## YPd2Cu3 in P6/mmm, no. 191
PBE results
ΔE_f: -0.46 eV/atom